First-principles data

amorphous HfO2 with 6.7 OH per nm², reaction HfCl4 → HfCl3* + Cl* at a full inhibitor layer of benzenethiol (bound by PhSH + OH* → C6H5S* + H2O; 4.2 per nm²), 1.19 nm² cell / r²SCAN+rVV10 (remark: one patch of a glass that a learned potential made) / atoms-in-molecules (AIM) charge of the reacting O atom at the transition state: -1.32 e / atoms-in-molecules (AIM) charge of the reacting Cl atom at the transition state: -0.73 e
α-cristobalite SiO$_{2}$(101) surface with a single-silanol density of 4.9 nm⁻², reaction O-H* + HfCp(NMe2)3 → O-Hf(C5H5)(NMe2)2* + HNMe2 (first ligand exchange), 1.63 nm² cell / r²SCAN+rVV10 / Bader partial charge of the reacting oxygen atom at the transition state: -1.54 e / Bader partial charge of the reacting hydrogen atom at the transition state: 0.57 e / Bader partial charge of the reacting hafnium atom at the transition state: 2.35 e / Bader partial charge of the reacting nitrogen atom at the transition state: -1.25 e
amorphous Ta$_{2}$O$_{5}$ surface with an OH density of 4.7 nm⁻², reaction O-[C4H12NSi]* + HfCl4 → O-HfCl3* + [C4H12NSi]Cl at a full inhibitor layer of bis(dimethylamino)dimethylsilane (bound by SiMe2(NMe2)2 + H* → SiC4H12N* + C2H7N; 3.1 per nm²), less one molecule per cell,, 1.27 nm² cell / r²SCAN+rVV10 (remark: one patch of a glass that a learned potential made; the slab has a lower form) / atoms-in-molecules (AIM) charge of the reacting O atom at the transition state: -1.32 e / atoms-in-molecules (AIM) charge of the reacting Si atom at the transition state: 2.89 e / atoms-in-molecules (AIM) charge of the reacting Hf atom at the transition state: 2.52 e / atoms-in-molecules (AIM) charge of the reacting Cl atom at the transition state: -0.67 e
amorphous Al$_{2}$O$_{3}$ surface with an OH density of 7.2 nm⁻², reaction [C5H7O2]* + AlMe2(OiPr) → Me* + [C5H7O2]AlMe(OiPr)* (AlMe2(OiPr) = isopropoxodimethylaluminium) at a full inhibitor layer of acetylacetone (enol) (bound by Hacac + OH* → C5H7O2* + H2O; 3.6 per nm²), less one molecule per cell,, 1.11 nm² cell / r²SCAN+rVV10 (remark: one patch of a glass that a learned potential made; the slab has a lower form) / atoms-in-molecules (AIM) charge of the reacting O atom at the transition state: -1.37 e / atoms-in-molecules (AIM) charge of the reacting C atom at the transition state: -0.73 e
bare Mo(110), reaction [C5H7O2]* + MoO2Cl2 → Cl* + [C5H7O2]MoO2Cl* at a full inhibitor layer of acetylacetone (enol) (bound by Hacac → C5H7O2* + ½ H2; 3.3 per nm²), 1.54 nm² cell / r²SCAN+rVV10 (remark: an unconfirmed saddle) / atoms-in-molecules (AIM) charge of the reacting O atom at the transition state: -1.17 e / atoms-in-molecules (AIM) charge of the reacting Cl atom at the transition state: -0.63 e
Cu$_{2}$O(100) surface bearing 5.6 bridging OH groups per nm², representing the native oxide of copper, reaction O-H* + MoCl5 → O-MoCl4* + HCl at a full inhibitor layer of acetylacetone (enol) (bound by Hacac + OH* → C5H7O2* + H2O; 2.8 per nm²), less one molecule per cell,, 1.43 nm² cell / r²SCAN+rVV10 (remark: an unconfirmed saddle) / atoms-in-molecules (AIM) charge of the reacting O atom at the transition state: -1.14 e / atoms-in-molecules (AIM) charge of the reacting H atom at the transition state: 0.44 e / atoms-in-molecules (AIM) charge of the reacting Mo atom at the transition state: 1.92 e / atoms-in-molecules (AIM) charge of the reacting Cl atom at the transition state: -0.43 e
amorphous InGaZnO$_{4}$ surface with an OH density of 6.9 nm⁻², reaction O-H* + Hf(NMe2)4 → O-Hf(NMe2)3* + HNMe2 (Hf(NMe2)4 = tetrakis(dimethylamido)hafnium) at a full inhibitor layer of butanethiol (bound by BuSH + OH* → C4H9S* + H2O; 5.2 per nm²), less one molecule per cell,, 1.16 nm² cell / r²SCAN+rVV10 (remark: a surface atom is drawn up, over an unknown barrier; an unconfirmed saddle; one patch of a glass that a learned potential made; the slab has a lower form) / atoms-in-molecules (AIM) charge of the reacting O atom at the transition state: -1.28 e / atoms-in-molecules (AIM) charge of the reacting H atom at the transition state: 0.54 e / atoms-in-molecules (AIM) charge of the reacting Hf atom at the transition state: 2.47 e / atoms-in-molecules (AIM) charge of the reacting N atom at the transition state: -1.24 e
hydroxylated monoclinic ZrO2(-111), with 4.5 bridging OH per nm², reaction O-H* + MoO2Cl2 → O-MoO2Cl* + HCl at a full inhibitor layer of trimethoxy(propyl)silane (bound by Si(nPr)(OMe)3 + H* → SiC5H13O2* + CH4O; 2.3 per nm²), less one molecule per cell,, 1.33 nm² cell / r²SCAN+rVV10 (remark: an unconfirmed saddle) / atoms-in-molecules (AIM) charge of the reacting O atom at the transition state: -1.19 e / atoms-in-molecules (AIM) charge of the reacting H atom at the transition state: 0.61 e / atoms-in-molecules (AIM) charge of the reacting Mo atom at the transition state: 2.65 e / atoms-in-molecules (AIM) charge of the reacting Cl atom at the transition state: -0.70 e
amorphous WO3 with 4.1 OH per nm² (a model of tungsten's native oxide), reaction Ru(tmm)(CO)3 → C7H5O3Ru* + H* (by C-H scission; Ru(tmm)(CO)3 = tricarbonyl(trimethylenemethane)ruthenium), 1.46 nm² cell / r²SCAN+rVV10 (remark: one patch of a glass that a learned potential made) / atoms-in-molecules (AIM) charge of the reacting O atom at the transition state: -1.16 e / atoms-in-molecules (AIM) charge of the reacting W atom at the transition state: 2.85 e / atoms-in-molecules (AIM) charge of the reacting C atom at the transition state: -0.60 e / atoms-in-molecules (AIM) charge of the reacting H atom at the transition state: 0.41 e
amorphous TiO$_{2}$ surface with an OH density of 4.1 nm⁻², reaction O-[C6H11]* + Ru(EtCp)2 → O-Ru(EtCp)* + [C6H11]EtCp (Ru(EtCp)2 = bis(ethylcyclopentadienyl)ruthenium) at a full inhibitor layer of 3-hexyne (bound by hexyne + H* → C6H11*; 2.7 per nm²), 1.46 nm² cell / r²SCAN+rVV10 (remark: an unconfirmed saddle; one patch of a glass that a learned potential made) / atoms-in-molecules (AIM) charge of the reacting O atom at the transition state: -1.18 e / atoms-in-molecules (AIM) charge of the reacting Ru atom at the transition state: 0.81 e
(0001) surface of β-Si$_{3}$N$_{4}$ with 6.0 OH and 6.0 NH groups per square nanometre, reaction O-H* + MoO2Cl2 → O-MoO2Cl* + HCl at a full inhibitor layer of bis(dimethylamino)dimethylsilane (bound by SiMe2(NMe2)2 + H* → SiC4H12N* + C2H7N; 2.0 per nm²), less one molecule per cell,, 1.50 nm² cell / r²SCAN+rVV10 (remark: the slab has a lower form) / atoms-in-molecules (AIM) charge of the reacting O atom at the transition state: -1.39 e / atoms-in-molecules (AIM) charge of the reacting H atom at the transition state: 0.51 e / atoms-in-molecules (AIM) charge of the reacting Mo atom at the transition state: 2.56 e / atoms-in-molecules (AIM) charge of the reacting Cl atom at the transition state: -0.58 e